DFT results

crystal & symmetry & case & theory & remark & result \\
\hline
Zr$_{3}$HfC$_{3}$N & R3m & - & PET-OMat-S (machine-learned potential) & - & stiffness matrix element C44 166.8 GPa; ν$_{VRH}$ 0.209; polycrystalline longitudinal sound velocity 7.332 km s⁻¹; polycrystalline transverse sound velocity 4.449 km s⁻¹; Debye characteristic temperature from elastic data 626.9 K \\
Zr$_{2}$Cu & I4/mmm & - & r2SCAN & - & mean density of states in a window of roughly ±0.2 eV centred on E$_{F}$ 0.550 states/eV per atom; average Fermi velocity 4.160 10⁵ m/s \\
NiK$_{2}$O$_{2}$ & I4/mmm & - & PBEsol & - & stiffness matrix element C44 12.12 GPa; max. atomic spin moment m$_{s}$ 1.199 μ_B; ν$_{VRH}$ 0.286; polycrystalline longitudinal sound velocity 4.296 km s⁻¹; polycrystalline transverse sound velocity 2.353 km s⁻¹; Debye characteristic temperature from elastic data 290.7 K \\
Bi$_{2}$Mg$_{2}$Yb & P$\bar{3}$m1 & under biaxial strain of +2.4% in the (0001) plane & PBE & without LO-TO splitting & highest phonon wavenumber at q = 0 (without LO–TO splitting) 211 1/cm \\